[DFT (PBE)] HfSiO4 (P-421m), on the lattice of HfTiO4: orientationally averaged effective hole mass (harmonic average) = 2.622 m0